Calculated properties

Crystal	Symmetry	Case	Method	Remark	Direction-averaged hole mass m_h (harmonic mean) [m_e]
orthorhombic AlB3N2P2	Pmm2	-	optB88-vdW	-	0.396
SSb4Se5	-	two-dimensional crystal, uniaxial ΔL/L_0 = +0.8% along the in-plane direction orthogonal to a shortest lattice vector	DFT-PBEsol	doubtful	0.770